Calculated properties

Crystal  Symmetry  Case  Method  Result
TaMoS3Se  P3m1  +0.8% biaxial strain in the (0001) plane  DFT-PBEsol  density of states N(E) averaged over approximately EF ± 0.2 eV 0.417 states/eV per atom
Ni2In-type MnNiGe  -  -  DFT-r2SCAN  density of states N(E) averaged over approximately EF ± 0.2 eV 0.561 states/eV per atom; spin polarization around the Fermi energy -45.15 %; highest spin moment of any atom 3.607 Bohr magnetons
Mn2NH  R-3m  -  DFT-PBEsol  density of states N(E) averaged over approximately EF ± 0.2 eV 0.477 states/eV per atom; mean Fermi speed 3.006 10⁵ m/s; spin polarization around the Fermi energy -17.19 %; highest spin moment of any atom 1.806 Bohr magnetons
Zr3N  P6322  on the lattice of Zr3C  DFT-PBEsol  density of states N(E) averaged over approximately EF ± 0.2 eV 0.651 states/eV per atom